Computed values

Task: estimate the DFT-PBEsol result for PdSn [P21/m].
Answer: ΔHf -0.51 eV per atom

Q: What does DFT (LDA) give for C32H34N2O2S2 [P-1] (under 3 GPa) (remark: doubtful)?
A: The electron effective mass is 1.34 m0.